Simulation summary

According to mBJ, K2Zn6O7 (P42/mnm) (-2.4% biaxial strain in the (001) plane) has a calculated minimum direct band gap of 2.798 eV.
According to GFN1-xTB (tight binding), zincblende Si0.5Ge0.5 has a calculated minimum direct band gap of 1.857 eV.
According to PBEsol0, trigonal Sc2GaN3 (P-3m1) has a calculated minimum direct band gap of 3.852 eV.
At the GGA-PBE level, cubic Ca3AsSb (Pm-3m) shows a calculated minimum direct band gap of 0.488 eV.
At the GW (G₀W₀@PBE) level, orthorhombic NaLi2F3 (Immm) (at 6 GPa) shows a calculated minimum direct band gap of 12.53 eV.
According to HSE, monoclinic ordered Ba0.5Ca0.5TiO3 (Pm) has a calculated minimum direct band gap of 3.704 eV.
At the DFT-LDA level, chalcopyrite silver gallium disulfide (at 2 GPa) shows a calculated minimum direct band gap of 1.180 eV. Experiment gives AgGaS2 (I-42d) at ambient pressure a band gap of 2.7 eV (300 K, thermal gap).
At the revPBE level, Li2TaNbO6 (R3) shows a calculated minimum direct band gap of 3.433 eV.